[B2GP-PLYP-D3(BJ)//ωB97X-D3(BJ)] dissociative electron attachment to gas-phase IrO2Cl2 yielding Cl⁻ and IrO2Cl (remark: not checked against measurements; spin-contaminated): thermochemical threshold energy at 0 K = -2.60 eV
[PBE0-D3(BJ)//ωB97X-D3(BJ)] gas-phase ion-pair formation e⁻ + Cu(vtms) → Cu⁻ + SiMe3(vinyl)⁺ + e⁻, vtms: vinyltrimethylsilane (remark: not checked against measurements): thermochemical threshold energy at 0 K = 8.21 eV